Simulation summary

At the HISS+SOC level, Ag2HgSiSe3Te (Cm) shows a theoretical minimum direct band gap of 1.111 eV.

According to r2SCAN+rVV10, CdZn7S7Se (Pm) has a theoretical widest gap in the density of states around EF of 1.883 eV and a theoretical HOMO-LUMO gap of 1.883 eV.

At the DFT (r2SCAN) level, a neutral tungsten antisite on the tantalum site (WTa) in TaW4 (I4/m) (simulation box of 25 atoms) shows a DOS within ~0.4 eV of EF of 0.356 states/eV per atom.

At the PET-MAD-S 1.6 (machine-learned potential) level, ordered Si0.375Ge0.625 (Amm2) shows a highest Γ-point phonon frequency of the simulation cell of 418.6 cm⁻¹ and a mixing enthalpy (reference states: Si and Ge, both in space group I4/mmm) of 9.773 meV/atom.

According to hybrid DFT (HSE06), a neutral americium-site vacancy (VAm) in americium(III) chloride (AmCl3) (P63/m) (simulation box of 24 atoms) (remark: doubtful) has a DOS within ~0.4 eV of EF of 0.425 states/eV per atom and a spin polarization around the Fermi energy of 93.24 %.

At the DFT (r2SCAN) level, CoIr7Ge8 (R3) shows a D_calc of 14.41 g/cm³, an average nearest-neighbor distance of 2.519 Å, a lattice parameter a of 6.860 Å, a c of 16.84 Å, a mean nearest-neighbour (NN) distance of cobalt for a coordination number of 13 of 2.753 Å and a mean nearest-neighbour (NN) distance of iridium for a coordination number of 13 of 2.797 Å.

According to DFT (PBEsol), a slab cut parallel to the (100) plane of La2Rh2Bi (film thickness ~8 Å, plane indexed on the ordered lattice, Pr replacing the outermost La atoms) has a workfunction of 3.1 eV.

At the rev-vdW-DF2 level, MgScMoO4 (Imma) (remark: doubtful: it includes the strain energy of another functional's geometry) shows a formation energy from the elements of -2.7 eV per atom.

According to PBEsol+DMFT, a Fe2Co3Ni2(100) slab (C2/m) (7.7 Å thick film) has a max. long-lived d moment (PM state) of 2.808 Bohr magnetons and a largest equal-time local magnetic moment of any d shell of 2.931 Bohr magnetons.

At the PET-OMat-S (machine-learned potential) level, ScZrSnC (P63mc) (remark: without LO-TO splitting) shows a highest optical phonon frequency at Γ of 503 cm⁻¹.

At the DFT-LDA level, an ordered In0.8Al0.2Sb(100) slab (I-4m2) (4.6 Å thick film) shows a CBM depth below vacuum of 4.0 eV.

At the HSE12 level, a substitutional lithium dopant (LiSn) in gray tin (tin) (1 out of 32) shows a DOS within ~0.4 eV of EF of 0.238 states/eV per atom.

At the DFT (PBEsol) level, the (10-10) surface of ZrPd2Sb (P63/mmc) (7.7 Å film) shows a workfunction of 4.0 eV.

According to hybrid DFT (HSE06), silver replacing niobium (AgNb) in L12 NbIr3 (x_Ag = 25%) has a DOS within ~0.4 eV of EF of 0.491 states/eV per atom.

According to DFT (r2SCAN), the (001) surface of C54 TiGe2 (Fddd) (10.9 Å film) has a specific surface energy of 1.7 J m-2.

According to DFT (PBEsol), magnesium replacing manganese (MgMn) in MnIr4Ga3 (I4/mmm) (1 out of 4) has a DOS within ~0.4 eV of EF of 0.304 states/eV per atom, a spin polarization around the Fermi energy of 50.66 %, a total spin moment per cell of 13.11 Bohr magnetons and a highest spin magnetic moment among all atomic sites of 3.583 Bohr magnetons.

According to DFT (PBEsol), the (11-20) surface of Mg4Ir2GeSi (P-6m2) (4.2 Å film) has a DOS within ~0.2 eV of EF of 0.691 states/eV per atom.

At the DFT (PBEsol) level, VPd6Cu5 (C2/m) shows a DOS within ~0.4 eV of EF of 0.649 states/eV per atom.

At the DFT (PBEsol) level, a neutral copper antisite on the nickel site (CuNi) (next to 3 Cu and 9 Ni) in Ni3Cu (C2/m) (simulation box of 36 atoms) shows a DOS within ~0.4 eV of EF of 1.337 states/eV per atom, a spin polarization around the Fermi energy of -50.93 %, a total spin moment per cell of 12.98 Bohr magnetons and a highest spin magnetic moment among all atomic sites of 0.543 Bohr magnetons.

At the PET-MAD-S 1.6 (machine-learned potential) level, a TiMo3(010) slab (Cmmm) (11.2 Å thick film) shows a specific surface energy of 2.7 J m-2.

At the hybrid DFT (HSE06) level, In2GaSb3 (C2/m) shows a DOS within ~0.4 eV of EF of 0.304 states/eV per atom.

According to rVV10, Sn3PtS5Te3 (Cm) has a lattice parameter a of 24.88 Å, a b-axis length of 3.868 Å and a c of 6.699 Å.

According to DFT (r2SCAN), an In3Sn(100) slab (I4/mmm) (9.4 Å thick film) has an average nearest-neighbor distance of 3.261 Å, a slab thickness between the outermost nuclei of 7.090 Å and a smallest interatomic separation of 3.239 Å.

At the r2SCAN+rVV10 level, a neutral aluminum antisite on the titanium site (AlTi) (next to 3 Al, 3 Cu and 6 Ti) in Ti2CuAl3 (P3m1) (simulation box of 24 atoms) shows a DOS within ~0.4 eV of EF of 0.655 states/eV per atom.

At the SCAN+rVV10 level, a neutral nickel antisite on the aluminum site (NiAl) (next to 2 Al, 8 Cu and 2 Ti) in TiNiCu4Al2 (Pmmm) (simulation box of 32 atoms) shows a DOS within ~0.4 eV of EF of 0.575 states/eV per atom.

According to DFT (PBEsol), a LiRuO3(001) slab (Pnma) (5.0 Å thick film) has a workfunction of 5.2 eV.

According to DFT (r2SCAN), a neutral astatine antisite on the zinc site (AtZn) in ZnAt2 (I-42d) (30-atom supercell, Zn-rich conditions) has a formation energy of 4.0 eV.

According to MACE-MPA-0 (machine-learned potential), Sr5Au4Ge (P4/mmm) has a frequency of the lowest Γ-point optical mode (negative values denote imaginary frequencies) of 24.25 cm⁻¹.

According to DFT (PBEsol), Sc3Zn7Ga2 (C2/m) has a DOS within ~0.4 eV of EF of 0.619 states/eV per atom, a Hill-averaged shear modulus GH of 50.06 GPa, a Young's modulus E in the Hill approximation of 127.0 GPa, a Poisson's ratio (Hill) of 0.269, a polycrystalline P-wave velocity of 5.015 km/s and a transverse elastic wave velocity in the polycrystal of 2.821 km/s.

According to DFT (r2SCAN), MoFePtNi (I-4m2) (remark: doubtful) has a lattice parameter a of 3.675 Å, a c of 7.842 Å, a D_calc of 12.72 g/cm³, an average nearest-neighbor distance of 2.599 Å and a smallest interatomic separation of 2.599 Å.

According to DFT (PBEsol), ordered AcOBr0.25Cl0.75 (I4mm) has a formation energy from the elements of -3.2 eV per atom.

At the N12 level, a SrSn2Te3(010) slab (C2/m) (20.5 Å thick film) shows a theoretical minimum direct band gap of 0.279 eV.